DFT results

DFT (PBEsol) run on Al₃BN₂P₂ (space group Pm, monoclinic) (remark: without LO-TO splitting) finished: highest Γ-point phonon frequency = 819 cm^-1